Mg_In point defect close to the interface of amorphous HfO2 on amorphous In3GaZn2O8, 3.2 Å deep in a-In3GaZn2O8, measured from interface 1 | HISS (remark: one site in one model; shallow levels aren't counted) | preferred charge state for a Fermi level at the valence band top of amorphous In3GaZn2O8: 1 e | stable charge state with the Fermi level at the conduction band minimum of a-In3GaZn2O8: -1 e
an O vacancy with added NH near the interface of amorphous Al2O3 on amorphous In3GaZn2O8, 0.4 Å into the amorphous In3GaZn2O8 from interface 1 | HISS (remark: one site in one model; shallow levels aren't counted; includes a wider rearrangement of the stack) | preferred charge state for a Fermi level at the valence band top of amorphous In3GaZn2O8: 4 e | stable charge state with the Fermi level at the conduction band minimum of a-In3GaZn2O8: 0.00 e